Relaxed structures from a DFT study of a Si vacancy near the interface of SiO2 on 4H-SiC(11-20)

They can include metastable forms and reference structures, such as a clean host or a free molecule. Learned potentials proposed many of the starting structures, and made any amorphous part.

A periodic cell (C80H4O57Si105, charge -2), relaxed in r2SCAN:
246
Lattice="10.6618 0 0 0 10.0772 0 0.455 0.5969 26.1351" pbc="T T T"
C 8.093 2.114 0.51
Si 2.798 0.16 0.635
C 2.813 2.08 0.576
C 6.405 9.52 0.602
Si 8.106 0.212 0.711
Si 4.563 5.187 0.72
C 4.542 7.077 0.669
C 10.044 7.224 0.743
Si 6.332 7.624 0.662
Si 1.007 2.63 0.753
Si 6.318 2.724 0.757
C 0.922 4.529 0.768
C 6.329 4.596 0.801
Si 9.912 5.353 0.779
C 1.084 9.517 0.772
Si 1.167 7.67 0.903
Si 9.008 2.725 2.131
Si 5.438 0.145 2.159
Si 0.115 0.168 2.231
C 5.45 2.033 2.239
C 0.107 2.051 2.244
Si 3.685 2.663 2.184
C 3.675 4.546 2.231
C 7.261 7.103 2.21
Si 9.036 7.766 2.236
C 3.667 9.611 2.196
C 9.002 9.654 2.219
C 9.016 4.616 2.254
Si 1.901 5.154 2.287
Si 7.238 5.218 2.302
Si 3.71 7.706 2.261
C 1.975 7.024 2.373
C 2.781 2.049 3.729
C 8.121 2.078 3.701
C 6.346 9.605 3.71
Si 2.79 0.157 3.754
Si 8.116 0.185 3.755
Si 0.999 2.669 3.79
Si 6.338 2.671 3.774
C 1.005 4.55 3.806
C 6.338 4.561 3.797
Si 4.566 5.187 3.784
Si 9.899 5.202 3.802
C 4.603 7.087 3.771
C 9.905 7.103 3.773
Si 1.025 7.707 3.829
Si 6.37 7.721 3.762
C 1.016 9.598 3.758
Si 0.121 0.152 5.311
Si 5.452 0.151 5.283
C 0.115 2.042 5.31
C 5.449 2.043 5.291
Si 3.671 2.666 5.297
Si 9.003 2.677 5.287
C 3.675 4.556 5.306
C 9.007 4.564 5.313
Si 1.901 5.185 5.34
Si 7.23 5.191 5.333
C 1.911 7.081 5.339
C 7.243 7.087 5.29
Si 3.688 7.707 5.314
Si 9.013 7.717 5.314
C 3.676 9.596 5.285
C 9.002 9.608 5.282
C 2.78 2.04 6.827
C 8.112 2.044 6.811
Si 6.333 2.663 6.846
C 6.34 4.553 6.848
C 4.573 7.078 6.831
C 9.904 7.083 6.835
Si 6.348 7.705 6.834
C 1.009 9.593 6.838
C 6.338 9.593 6.812
Si 2.786 10.223 6.846
Si 8.115 10.228 6.833
Si 1.003 2.663 6.866
C 1.01 4.552 6.858
Si 4.566 5.181 6.859
Si 9.897 5.187 6.859
Si 1.017 7.705 6.872
C 7.238 7.072 8.344
C 5.442 2.035 8.357
C 10.774 2.039 8.391
Si 3.667 2.654 8.394
Si 8.997 2.663 8.379
C 3.675 4.544 8.379
C 9.009 4.551 8.371
Si 1.903 5.178 8.408
Si 7.231 5.176 8.399
C 1.907 7.074 8.386
Si 3.68 7.698 8.38
Si 9.012 7.7 8.383
C 3.671 9.587 8.372
C 9.002 9.589 8.352
Si 5.447 10.221 8.377
Si 10.778 10.222 8.393
C 2.768 2.027 9.917
C 8.104 2.034 9.888
Si 6.319 2.646 9.93
C 1.019 4.544 9.93
C 6.34 4.537 9.919
Si 4.57 5.165 9.935
Si 9.904 5.176 9.92
C 4.57 7.064 9.886
C 9.915 7.068 9.897
Si 1.019 7.696 9.937
Si 6.35 7.694 9.884
C 1.004 9.587 9.916
C 6.331 9.58 9.894
Si 2.779 10.214 9.938
Si 8.107 10.217 9.9
Si 1 2.657 9.963
C 5.419 2.013 11.417
C 9.015 4.541 11.42
C 7.267 7.059 11.363
Si 3.685 7.684 11.436
Si 9.031 7.698 11.448
C 9.003 9.575 11.399
C 10.766 2.046 11.502
Si 3.658 2.625 11.492
Si 8.985 2.647 11.457
C 3.689 4.517 11.46
Si 1.907 5.167 11.492
Si 7.243 5.159 11.476
C 1.907 7.066 11.461
C 3.66 9.571 11.469
Si 5.427 10.222 11.463
Si 10.773 10.229 11.471
C 8.049 1.961 12.898
C 4.66 6.991 12.871
Si 6.379 7.692 12.86
Si 8.064 10.189 12.916
C 2.739 2.035 13.032
C 6.428 4.473 13.02
C 1.01 4.585 13.03
Si 4.638 5.109 12.986
Si 9.859 5.214 12.97
C 9.888 7.105 13.011
Si 1.013 7.716 13.016
C 6.307 9.545 12.97
C 0.997 9.594 12.998
Si 6.303 2.597 13.062
Si 0.975 2.682 13.113
Si 2.777 10.216 13.052
O 7.321 7.14 14.082
C 5.38 1.922 14.445
Si 8.678 2.739 14.447
C 7.255 4.333 14.359
C 8.856 4.576 14.394
Si 3.856 7.574 14.394
C 8.954 9.54 14.387
C 2.031 7.166 14.519
C 3.748 9.41 14.527
Si 10.652 10.197 14.474
C 10.574 2.001 14.571
Si 3.736 2.621 14.573
C 3.699 4.547 14.571
Si 1.907 5.291 14.557
Si 8.833 7.687 14.572
Si 5.439 10.237 14.566
H 8.498 10.063 15.233
O 6.516 4.845 15.498
O 0.813 4.994 15.737
O 4.698 6.868 15.658
H 2.951 2.195 15.76
Si 4.946 5.223 15.791
Si 9.844 5.229 15.822
O 9.577 6.837 15.811
O 0.538 9.43 15.827
Si 1.755 8.369 15.933
O 3.08 9.369 15.859
O 6.094 9.516 15.944
O 8.353 2.252 16.023
O 10.916 2.361 15.985
Si 7.115 8.324 16.34
Si 9.615 2.753 16.911
O 9.502 4.374 17.182
O 4.599 4.84 17.345
O 1.635 7.625 17.373
O 6.776 7.644 17.805
O 9.669 2.055 18.359
Si 4.65 4.369 18.863
Si 1.775 7.86 18.947
O 4.113 2.859 19.09
O 8.62 9.05 19.122
O 3.369 8.1 19.224
Si 7.156 8.34 19.202
O 6.172 4.409 19.403
O 0.685 8.99 19.407
O 5.908 9.346 19.454
O 3.602 10.495 19.652
O 3.749 5.29 19.842
Si 9.354 2.175 19.921
O 1.45 6.552 19.857
Si 4.379 9.139 19.939
Si 3.35 1.902 20.124
O 1.77 2.206 20.149
Si 9.912 9.317 20.082
O 7.802 2.502 20.208
O 7.236 7.302 20.412
O 9.809 0.772 20.57
O 10.191 3.314 20.708
Si 6.933 3.772 20.672
Si 2.513 5.74 20.77
Si 1.015 3.081 21.273
O 7.805 4.948 21.343
O 1.745 4.501 21.446
O 9.773 8.46 21.442
O 4.519 8.707 21.496
O 3.786 1.977 21.683
Si 7.229 6.395 21.729
O 5.912 3.348 21.834
O 3.085 6.595 22.024
O 5.705 6.402 22.28
Si 4.428 7.394 22.427
Si 5.034 2.284 22.639
O 1.038 2.345 22.735
O 8.212 6.982 22.868
Si 9.027 8.377 22.86
O 5.891 0.96 22.954
O 7.974 9.569 23.14
Si 7.17 0.671 23.905
O 8.074 2.022 23.919
O 4.519 2.9 24.029
O 10.036 3.765 24.031
O 4.408 7.9 23.951
O 10.186 8.322 23.985
Si 0.863 3.141 24.134
O 2.222 4.035 24.336
O 7.591 4.558 24.427
Si 8.641 3.298 24.741
Si 3.631 3.669 25.12
Si 3.953 8.356 25.41
Si 10.313 8.996 25.432
O 6.463 10.473 25.364
O 4.313 5.097 25.526
Si 7.763 5.797 25.496
O 7.435 7.419 25.465
O 0.975 9.969 25.544
O 3.864 9.994 25.494
O 9.149 10.12 25.526
O 0.763 2.451 25.605
H 6.009 2.888 25.722
O 9.374 5.658 25.668
O 2.461 7.748 25.713
H 1.904 5.526 26.035

A periodic cell (C80H4O57Si105, charge -4), relaxed in r2SCAN:
246
Lattice="10.6618 0 0 0 10.0772 0 0.455 0.5969 26.1351" pbc="T T T"
C 8.108 2.113 0.515
Si 2.809 0.15 0.619
C 2.833 2.074 0.574
C 4.549 7.074 0.649
C 6.417 9.523 0.608
Si 8.122 0.208 0.714
Si 4.574 5.188 0.719
C 10.049 7.222 0.731
Si 6.339 7.628 0.662
C 1.086 9.512 0.742
Si 1.029 2.633 0.767
Si 6.334 2.724 0.768
C 0.935 4.53 0.765
C 6.34 4.596 0.803
Si 9.922 5.352 0.783
Si 1.173 7.669 0.888
Si 9.027 2.73 2.14
Si 5.451 0.143 2.161
Si 0.134 0.171 2.222
C 5.467 2.037 2.248
Si 3.701 2.667 2.187
C 3.687 4.552 2.229
C 7.27 7.109 2.207
Si 9.046 7.772 2.236
C 3.677 9.615 2.184
C 9.018 9.659 2.22
C 0.127 2.055 2.251
C 9.031 4.621 2.256
Si 1.913 5.162 2.287
Si 7.252 5.226 2.304
Si 3.726 7.715 2.252
C 1.983 7.033 2.362
Si 2.805 0.167 3.749
C 2.799 2.059 3.729
C 8.14 2.09 3.708
C 6.36 9.621 3.716
Si 8.131 0.197 3.766
Si 1.017 2.681 3.797
Si 6.356 2.684 3.784
C 1.02 4.563 3.806
C 6.354 4.575 3.795
Si 4.581 5.202 3.785
Si 9.912 5.215 3.808
C 4.613 7.101 3.766
C 9.916 7.117 3.772
Si 1.038 7.721 3.829
Si 6.38 7.738 3.764
C 1.03 9.61 3.753
Si 0.138 0.168 5.318
Si 5.471 0.172 5.295
C 0.134 2.061 5.315
C 5.469 2.064 5.301
Si 3.69 2.686 5.3
Si 9.021 2.697 5.301
C 3.691 4.577 5.304
C 9.023 4.584 5.318
Si 1.917 5.205 5.345
Si 7.245 5.213 5.336
C 1.925 7.102 5.338
C 7.255 7.11 5.296
Si 3.703 7.728 5.318
Si 9.027 7.738 5.324
C 3.692 9.617 5.284
C 9.018 9.629 5.292
C 2.799 2.067 6.822
C 8.13 2.072 6.826
C 6.357 4.583 6.842
C 4.589 7.106 6.834
C 9.917 7.111 6.843
C 1.026 9.621 6.843
C 6.355 9.621 6.823
Si 2.805 0.172 6.853
Si 8.131 0.178 6.854
Si 1.021 2.691 6.875
Si 6.352 2.694 6.862
C 1.027 4.579 6.859
Si 4.584 5.21 6.864
Si 9.913 5.214 6.874
Si 1.032 7.732 6.881
Si 6.365 7.733 6.859
C 5.464 2.07 8.375
C 10.791 2.072 8.395
Si 3.688 2.694 8.391
Si 9.014 2.699 8.405
C 3.693 4.582 8.376
C 9.024 4.585 8.379
Si 1.918 5.212 8.42
Si 7.248 5.213 8.406
C 1.923 7.11 8.391
C 7.255 7.11 8.37
Si 3.703 7.731 8.398
Si 9.026 7.735 8.407
C 3.689 9.62 8.373
C 9.018 9.625 8.373
Si 5.468 10.252 8.4
Si 10.793 10.256 8.41
C 2.786 2.067 9.894
C 8.125 2.072 9.918
C 1.021 4.587 9.928
C 6.377 4.592 9.903
Si 4.604 5.208 9.944
C 4.597 7.106 9.898
C 9.922 7.112 9.915
C 1.017 9.63 9.929
C 6.352 9.619 9.911
Si 2.796 10.254 9.942
Si 8.125 10.255 9.945
Si 1.015 2.703 9.97
Si 6.347 2.708 9.954
Si 9.906 5.215 9.951
Si 1.03 7.737 9.951
Si 6.378 7.731 9.95
C 5.441 2.052 11.441
Si 3.688 2.702 11.444
C 3.683 4.581 11.432
C 10.781 2.093 11.508
Si 9 2.71 11.497
C 9.036 4.586 11.454
Si 1.942 5.219 11.483
Si 7.244 5.213 11.55
C 1.931 7.115 11.451
C 7.278 7.12 11.454
Si 3.71 7.724 11.457
Si 9.042 7.736 11.494
C 3.678 9.611 11.456
C 9.015 9.63 11.454
Si 5.452 10.26 11.487
Si 10.781 10.271 11.502
C 2.751 2.055 12.914
C 6.307 4.536 12.898
C 4.647 7.059 12.904
C 8.091 2.057 12.998
Si 6.337 2.756 13.016
C 1.117 4.643 13.03
Si 4.653 5.171 13.001
Si 9.944 5.218 13.017
C 9.954 7.112 13.003
Si 6.398 7.74 13.037
Si 1.057 7.753 13.019
C 1.01 9.631 13.017
C 6.301 9.651 12.997
Si 8.069 10.235 13.019
Si 2.787 10.252 13.021
Si 1.028 2.747 13.087
Si 3.602 2.648 14.431
Si 8.981 2.801 14.448
Si 3.886 7.728 14.412
C 5.371 2.119 14.516
C 9.224 4.551 14.482
C 2.085 7.242 14.515
C 7.234 7.244 14.525
C 8.992 9.534 14.463
C 3.759 9.566 14.506
Si 10.676 10.212 14.532
C 10.743 2.004 14.585
C 3.726 4.548 14.575
Si 2.01 5.356 14.6
Si 8.956 7.646 14.556
Si 5.523 10.287 14.712
H 8.418 9.877 15.339
H 2.914 2.136 15.635
O 5.657 2.887 15.754
O 4.683 7.264 15.774
O 3.032 9.513 15.811
O 1.038 5.115 15.878
Si 10.043 5.295 15.865
O 9.742 6.924 15.865
Si 1.779 8.423 15.928
O 0.542 9.462 15.897
O 8.498 2.334 15.983
O 0.393 2.411 15.99
Si 4.985 4.376 15.971
Si 6.306 6.962 15.997
O 6.262 9.791 15.991
O 6.217 5.344 16.286
Si 9.737 2.835 16.899
O 9.686 4.436 17.247
O 1.682 7.633 17.349
O 4.131 4.394 17.4
O 6.91 7.416 17.485
O 9.751 2.082 18.33
Si 4.476 4.162 18.924
Si 1.716 7.774 18.927
Si 7.115 8.157 18.861
O 8.576 8.892 18.971
O 5.814 9.105 19.162
O 4.165 2.635 19.331
O 6.03 4.378 19.338
O 3.307 7.922 19.277
O 0.626 8.911 19.373
O 3.513 10.316 19.729
O 1.346 6.466 19.837
Si 9.297 2.119 19.851
O 3.597 5.097 19.907
Si 4.373 8.979 19.854
Si 9.81 9.218 19.968
O 7.74 2.487 20.068
O 1.736 2.117 20.247
O 7.15 7.187 20.188
Si 3.293 1.703 20.271
O 9.654 0.671 20.453
Si 6.841 3.722 20.567
O 10.111 3.184 20.767
Si 2.394 5.674 20.787
Si 0.939 3.011 21.323
O 7.718 4.888 21.258
O 9.716 8.417 21.378
O 4.61 8.621 21.427
O 1.595 4.471 21.514
Si 7.16 6.368 21.558
O 5.831 3.242 21.729
O 3.714 1.768 21.837
O 3.022 6.58 21.992
O 5.655 6.323 22.187
Si 4.405 7.335 22.372
Si 5.019 2.22 22.648
O 8.11 6.983 22.729
O 1 2.279 22.789
Si 8.982 8.34 22.798
O 5.92 0.936 22.977
O 7.989 9.566 23.134
Si 7.205 0.664 23.915
O 8.104 2.021 23.921
O 4.388 7.858 23.905
O 4.568 2.919 24.027
O 10.124 8.27 23.959
O 10.056 3.777 24.059
Si 0.87 3.121 24.16
O 2.242 4.001 24.331
O 7.606 4.555 24.427
Si 8.656 3.299 24.75
Si 3.657 3.657 25.12
Si 3.96 8.335 25.375
Si 10.301 8.97 25.399
O 6.483 10.482 25.369
O 4.321 5.094 25.526
Si 7.768 5.793 25.498
O 7.443 7.416 25.456
O 0.97 9.944 25.507
O 3.87 9.976 25.469
O 9.151 10.111 25.52
O 0.773 2.443 25.631
H 6.027 2.889 25.731
O 9.38 5.658 25.673
O 2.467 7.734 25.699
H 1.918 5.525 26.032

A periodic cell (C80H4O57Si105, charge -3, net moment 1 μB), relaxed in r2SCAN:
246
Lattice="10.6618 0 0 0 10.0772 0 0.455 0.5969 26.1351" pbc="T T T"
C 8.105 2.113 0.516
Si 2.807 0.151 0.619
C 2.829 2.075 0.573
C 6.418 9.52 0.611
Si 8.12 0.21 0.715
Si 4.572 5.187 0.718
C 4.551 7.077 0.655
C 10.05 7.221 0.736
Si 6.343 7.623 0.66
Si 1.021 2.63 0.759
Si 6.331 2.724 0.764
C 0.932 4.528 0.766
C 6.338 4.597 0.802
Si 9.92 5.351 0.781
C 1.087 9.513 0.752
Si 1.173 7.669 0.89
Si 9.021 2.728 2.139
Si 5.449 0.149 2.164
Si 0.127 0.17 2.225
C 5.462 2.037 2.246
C 0.121 2.055 2.249
Si 3.697 2.666 2.184
C 3.684 4.551 2.229
C 7.27 7.107 2.211
Si 9.047 7.77 2.235
C 3.675 9.615 2.188
C 9.015 9.658 2.223
C 9.027 4.62 2.257
Si 1.91 5.16 2.286
Si 7.248 5.223 2.303
Si 3.72 7.711 2.252
C 1.983 7.031 2.365
C 2.793 2.058 3.728
C 8.133 2.087 3.709
C 6.357 9.615 3.715
Si 2.801 0.166 3.752
Si 8.128 0.194 3.763
Si 1.011 2.679 3.795
Si 6.35 2.681 3.783
C 1.016 4.56 3.806
C 6.349 4.572 3.796
Si 4.577 5.197 3.783
Si 9.909 5.211 3.807
C 4.612 7.098 3.766
C 9.915 7.114 3.774
Si 1.036 7.717 3.827
Si 6.38 7.731 3.767
C 1.027 9.608 3.755
Si 0.133 0.167 5.316
Si 5.464 0.166 5.293
C 0.127 2.058 5.314
C 5.462 2.059 5.301
Si 3.683 2.682 5.299
Si 9.015 2.693 5.3
C 3.686 4.572 5.303
C 9.018 4.58 5.318
Si 1.912 5.2 5.343
Si 7.241 5.206 5.335
C 1.922 7.097 5.338
C 7.253 7.104 5.297
Si 3.7 7.722 5.316
Si 9.024 7.732 5.323
C 3.688 9.612 5.282
C 9.013 9.624 5.291
Si 2.798 0.167 6.848
C 2.794 2.061 6.824
C 8.124 2.066 6.826
C 6.352 4.575 6.842
C 4.584 7.099 6.832
C 9.913 7.105 6.842
C 1.02 9.614 6.841
C 6.35 9.614 6.822
Si 8.126 0.172 6.852
Si 1.016 2.685 6.873
Si 6.346 2.687 6.862
C 1.022 4.573 6.858
Si 4.579 5.202 6.861
Si 9.908 5.207 6.871
Si 1.028 7.725 6.878
Si 6.36 7.725 6.853
C 5.459 2.062 8.379
C 10.787 2.065 8.395
Si 3.683 2.686 8.391
Si 9.01 2.691 8.402
C 3.688 4.574 8.374
C 9.019 4.577 8.377
Si 1.913 5.204 8.416
Si 7.243 5.203 8.403
C 1.917 7.102 8.389
C 7.249 7.101 8.366
Si 3.694 7.723 8.39
Si 9.02 7.727 8.401
C 3.683 9.612 8.368
C 9.012 9.617 8.372
Si 5.461 10.246 8.395
Si 10.787 10.249 8.405
C 2.784 2.06 9.901
C 8.123 2.063 9.919
C 1.016 4.578 9.927
C 6.371 4.58 9.902
Si 4.597 5.197 9.938
Si 9.901 5.203 9.945
C 4.589 7.097 9.89
C 9.914 7.102 9.912
Si 1.022 7.728 9.943
Si 6.367 7.719 9.934
C 1.009 9.622 9.925
C 6.345 9.609 9.911
Si 2.788 10.247 9.933
Si 8.119 10.247 9.938
Si 1.012 2.695 9.968
Si 6.344 2.697 9.955
C 3.679 4.572 11.428
C 1.921 7.105 11.444
C 7.269 7.099 11.437
Si 3.696 7.715 11.439
C 3.669 9.605 11.447
C 5.443 2.045 11.455
C 10.784 2.084 11.511
Si 3.686 2.696 11.452
Si 9.002 2.699 11.494
C 9.031 4.574 11.451
Si 1.936 5.207 11.479
Si 7.234 5.187 11.543
Si 9.033 7.723 11.481
C 9.005 9.617 11.451
Si 5.439 10.254 11.478
Si 10.775 10.264 11.494
C 2.769 2.057 12.943
C 6.304 4.528 12.914
C 4.629 7.049 12.893
C 8.092 2.044 12.998
Si 6.34 2.738 13.037
C 1.115 4.632 13.03
Si 4.642 5.155 12.995
Si 9.942 5.2 13.012
C 9.946 7.098 12.989
Si 1.045 7.744 13.005
Si 6.371 7.722 12.973
C 0.999 9.623 13.008
C 6.295 9.635 12.996
Si 8.069 10.227 13.008
Si 2.772 10.257 13.003
Si 1.036 2.738 13.093
Si 8.981 2.792 14.448
Si 3.825 7.718 14.38
Si 3.627 2.643 14.481
C 9.206 4.55 14.478
C 2.046 7.235 14.504
C 7.232 7.279 14.505
Si 8.997 7.624 14.543
C 8.979 9.515 14.459
C 3.723 9.566 14.476
Si 10.675 10.202 14.525
C 10.739 1.994 14.584
C 5.422 2.091 14.606
C 3.741 4.546 14.575
Si 2.01 5.341 14.6
Si 5.5 10.182 14.693
H 8.461 9.871 15.359
H 2.917 2.152 15.68
O 5.737 2.974 15.759
O 4.556 7.291 15.774
O 2.989 9.549 15.768
Si 5.066 4.498 15.944
O 1.034 5.096 15.875
Si 10.039 5.271 15.868
O 9.742 6.906 15.858
Si 1.766 8.423 15.928
O 6.158 9.287 15.867
O 0.511 9.444 15.894
O 8.499 2.303 15.978
O 0.388 2.393 15.989
Si 6.213 7.315 16.028
O 6.214 5.58 16.172
Si 9.734 2.808 16.907
O 9.678 4.41 17.241
O 4.228 4.467 17.385
O 1.697 7.65 17.352
O 6.899 7.496 17.543
O 9.739 2.055 18.333
Si 4.52 4.189 18.911
Si 1.747 7.793 18.934
Si 7.135 8.205 18.931
O 8.598 8.934 19.011
O 5.841 9.171 19.218
O 4.181 2.654 19.282
O 3.342 7.951 19.268
O 6.069 4.383 19.35
O 0.653 8.925 19.384
O 3.52 10.342 19.737
O 1.382 6.479 19.832
Si 9.319 2.127 19.867
O 3.628 5.105 19.902
Si 4.386 9.012 19.883
Si 9.848 9.24 20
O 7.762 2.485 20.092
Si 3.312 1.743 20.249
O 1.755 2.155 20.222
O 7.168 7.217 20.232
O 9.707 0.694 20.489
Si 6.871 3.73 20.586
O 10.134 3.219 20.745
Si 2.425 5.683 20.784
Si 0.959 3.035 21.311
O 7.746 4.9 21.27
O 9.738 8.426 21.397
O 4.615 8.636 21.448
O 1.618 4.489 21.514
Si 7.182 6.372 21.588
O 3.728 1.817 21.814
O 5.862 3.256 21.75
O 3.045 6.585 21.993
O 5.676 6.332 22.209
Si 4.421 7.341 22.384
Si 5.029 2.235 22.649
O 1.005 2.293 22.773
O 8.137 6.98 22.757
Si 8.996 8.346 22.812
O 5.909 0.935 22.983
O 7.987 9.562 23.144
Si 7.196 0.66 23.917
O 8.095 2.016 23.928
O 4.399 7.861 23.917
O 4.568 2.921 24.031
O 10.139 8.279 23.968
Si 0.868 3.123 24.15
O 10.051 3.773 24.054
O 2.238 4.005 24.333
O 7.601 4.553 24.429
Si 8.653 3.297 24.747
Si 3.652 3.661 25.117
Si 3.962 8.338 25.38
Si 10.306 8.975 25.407
O 6.477 10.474 25.377
O 4.317 5.096 25.529
Si 7.768 5.793 25.494
O 7.445 7.417 25.458
O 0.973 9.95 25.522
O 3.871 9.98 25.475
O 9.154 10.112 25.527
O 0.769 2.442 25.623
H 6.023 2.885 25.731
O 9.379 5.658 25.672
O 2.469 7.738 25.703
H 1.914 5.523 26.032

A periodic cell (C80H4O57Si105, charge -2), relaxed in r2SCAN:
246
Lattice="10.6618 0 0 0 10.0772 0 0.455 0.5969 26.1351" pbc="T T T"
C 8.109 2.117 0.516
Si 2.809 0.157 0.619
C 2.832 2.081 0.577
C 6.422 9.524 0.615
Si 8.124 0.214 0.713
Si 4.576 5.192 0.718
C 4.554 7.082 0.656
C 10.051 7.227 0.735
Si 6.347 7.628 0.664
Si 1.026 2.638 0.766
Si 6.335 2.729 0.765
C 0.938 4.535 0.769
C 6.343 4.602 0.805
Si 9.925 5.357 0.78
C 1.088 9.518 0.751
Si 1.174 7.675 0.893
Si 9.026 2.735 2.137
Si 0.132 0.178 2.224
Si 5.454 0.155 2.163
C 5.468 2.044 2.249
Si 3.703 2.673 2.184
C 3.69 4.558 2.232
C 7.274 7.113 2.217
Si 9.05 7.777 2.235
C 3.68 9.622 2.188
C 9.02 9.664 2.222
C 0.126 2.062 2.255
C 9.033 4.627 2.259
Si 1.916 5.168 2.287
Si 7.254 5.229 2.304
Si 3.724 7.718 2.253
C 1.986 7.039 2.369
Si 2.807 0.174 3.75
C 2.8 2.066 3.731
C 8.14 2.096 3.711
C 6.363 9.623 3.715
Si 8.134 0.202 3.76
Si 1.018 2.687 3.796
Si 6.357 2.69 3.782
C 1.023 4.569 3.81
C 6.356 4.58 3.801
Si 4.583 5.206 3.784
Si 9.915 5.22 3.807
C 4.617 7.106 3.771
C 9.92 7.122 3.778
Si 1.042 7.726 3.829
Si 6.386 7.739 3.77
C 1.034 9.616 3.757
Si 0.141 0.177 5.313
Si 5.472 0.175 5.285
C 0.135 2.068 5.318
C 5.47 2.068 5.303
Si 3.691 2.692 5.296
Si 9.023 2.703 5.296
C 3.693 4.582 5.308
C 9.026 4.59 5.322
Si 1.919 5.21 5.343
Si 7.248 5.216 5.336
C 1.928 7.107 5.345
C 7.26 7.113 5.307
Si 3.706 7.732 5.318
Si 9.031 7.742 5.324
C 3.696 9.621 5.284
C 9.021 9.634 5.291
Si 2.807 0.177 6.843
Si 8.136 0.184 6.844
C 2.802 2.071 6.825
C 8.134 2.078 6.827
C 6.361 4.588 6.849
C 4.591 7.11 6.841
C 1.029 9.625 6.843
C 6.36 9.625 6.815
Si 1.025 2.697 6.87
Si 6.356 2.7 6.856
C 1.029 4.585 6.864
Si 4.586 5.213 6.861
Si 9.916 5.219 6.871
C 9.92 7.117 6.852
Si 1.035 7.736 6.88
Si 6.367 7.736 6.858
C 5.47 2.075 8.377
C 10.796 2.078 8.398
Si 3.692 2.697 8.383
Si 9.02 2.705 8.395
C 3.695 4.585 8.381
C 9.027 4.592 8.384
Si 1.919 5.216 8.417
Si 7.251 5.217 8.405
C 1.923 7.114 8.4
C 7.256 7.114 8.386
Si 3.702 7.734 8.394
Si 9.028 7.741 8.406
C 3.695 9.623 8.368
C 9.024 9.63 8.369
Si 5.473 10.258 8.372
Si 10.799 10.262 8.398
C 2.793 2.069 9.897
C 8.134 2.082 9.918
Si 6.356 2.717 9.942
C 1.022 4.593 9.934
C 6.379 4.6 9.914
Si 4.601 5.207 9.94
Si 9.908 5.22 9.947
C 4.593 7.107 9.909
C 9.917 7.119 9.932
Si 1.028 7.742 9.948
Si 6.372 7.732 9.948
C 1.022 9.634 9.924
C 6.362 9.622 9.884
Si 2.798 10.255 9.923
Si 8.136 10.265 9.922
Si 1.022 2.708 9.961
C 5.451 2.067 11.443
Si 3.691 2.704 11.437
C 3.678 4.581 11.438
C 3.69 9.607 11.441
C 9.03 9.638 11.441
Si 5.448 10.281 11.406
C 10.796 2.1 11.511
Si 9.017 2.724 11.483
C 9.038 4.6 11.461
Si 1.934 5.222 11.484
C 1.913 7.119 11.467
C 7.275 7.116 11.492
Si 3.697 7.718 11.451
Si 9.041 7.747 11.497
Si 10.803 10.28 11.485
Si 7.238 5.197 11.555
C 2.771 2.043 12.922
C 6.312 4.542 12.939
C 4.637 7.04 12.918
C 6.322 9.667 12.885
C 8.109 2.076 12.99
Si 6.358 2.749 13.02
C 1.109 4.655 13.038
Si 4.643 5.141 12.997
Si 9.926 5.233 13.031
Si 1.043 7.757 13.034
Si 6.345 7.779 12.986
C 1.036 9.635 13.008
Si 2.809 10.241 12.998
Si 8.112 10.273 12.97
Si 1.043 2.76 13.081
C 9.902 7.141 13.053
Si 3.622 2.587 14.448
Si 8.992 2.823 14.446
Si 3.85 7.668 14.422
C 9.044 9.622 14.445
C 9.172 4.589 14.488
C 2.065 7.233 14.528
C 3.791 9.516 14.503
Si 5.562 10.165 14.517
Si 10.742 10.259 14.509
C 5.431 2.032 14.565
C 10.762 2.047 14.585
C 3.73 4.495 14.584
Si 1.991 5.334 14.614
Si 8.971 7.77 14.616
C 7.059 7.787 14.77
H 8.565 10.054 15.33
O 6.561 9.143 15.433
H 2.947 2.069 15.655
O 5.668 2.813 15.794
O 4.592 7.199 15.833
O 3.091 9.502 15.816
O 0.994 5.149 15.882
Si 9.998 5.314 15.877
O 9.65 6.949 15.899
Si 1.802 8.431 15.948
O 0.584 9.491 15.873
O 8.506 2.327 15.974
O 0.4 2.452 15.989
Si 5.008 4.325 15.956
O 6.285 5.304 16.091
Si 6.189 6.913 16.117
Si 9.736 2.842 16.912
O 9.645 4.445 17.246
O 4.239 4.437 17.403
O 1.68 7.646 17.355
O 6.773 7.322 17.591
O 9.75 2.078 18.326
Si 4.5 4.171 18.949
Si 1.707 7.768 18.945
Si 7.081 8.095 18.955
O 8.553 8.802 18.962
O 5.808 9.098 19.171
O 4.145 2.644 19.307
O 3.298 7.934 19.278
O 6.051 4.38 19.363
O 0.596 8.887 19.369
O 3.541 10.324 19.736
O 1.346 6.452 19.836
Si 9.291 2.098 19.855
O 3.603 5.115 19.893
Si 4.366 8.972 19.887
Si 9.78 9.171 19.974
O 7.738 2.48 20.054
O 1.73 2.092 20.242
Si 3.294 1.71 20.275
O 7.109 7.159 20.274
O 9.604 0.629 20.421
Si 6.855 3.709 20.595
O 10.109 3.146 20.776
Si 2.393 5.661 20.793
Si 0.942 2.986 21.329
O 7.731 4.864 21.303
O 9.68 8.382 21.382
O 4.624 8.582 21.438
O 1.601 4.447 21.498
Si 7.152 6.327 21.645
O 5.833 3.222 21.735
O 3.709 1.783 21.835
O 3.016 6.564 21.998
O 5.644 6.279 22.255
Si 4.399 7.308 22.401
Si 5.014 2.212 22.663
O 1.006 2.265 22.796
O 8.111 6.963 22.789
Si 8.975 8.33 22.822
O 5.902 0.919 22.99
O 7.977 9.555 23.144
Si 7.193 0.656 23.924
O 8.086 2.017 23.926
O 4.379 7.861 23.917
O 4.566 2.92 24.035
O 10.051 3.766 24.05
O 10.136 8.282 23.96
Si 0.867 3.117 24.162
O 2.236 4.002 24.332
O 7.603 4.556 24.43
Si 8.651 3.296 24.745
Si 3.652 3.664 25.12
Si 3.959 8.343 25.385
Si 10.307 8.979 25.403
O 6.476 10.474 25.382
O 4.318 5.099 25.529
Si 7.774 5.796 25.497
O 7.453 7.421 25.465
O 0.973 9.956 25.521
O 3.872 9.984 25.475
O 9.153 10.115 25.522
O 0.766 2.448 25.637
H 6.025 2.888 25.733
O 9.385 5.658 25.671
O 2.469 7.741 25.709
H 1.92 5.529 26.035
